Calculated properties

1. Cd₄MgSeTe₄ (Cm), neutral Mgᵢ, 30 atoms per supercell: r²SCAN largest shift of a host atom 2.796 Å